{"formula": "dried amorphous SiO2, with strained, exposed Si and 1.4 free OH per nm²", "case": "surface O atom (bonded to Si, and to Al of the adsorbate; 1.8 Å below the adsorbate-free surface's top heavy atom) beside reacted AlMe2(OiPr) (inserted into a surface Si-O bond), coverage 0.69 per nm²", "xc": "PBEsol ΔSCF on r2SCAN+rVV10 geometries", "remark": "its lab check passed, but had no case like this; one small patch, and a learned potential made the glass; the surface is metastable, as it has a lower form; other products may be lower", "oxygen 1s ionisation energy referred to the adsorbate-free surface's vacuum level after calibration against a single measured line [eV]": 536.72, "O 1s CLS relative to the substrate component [eV]": -1.46}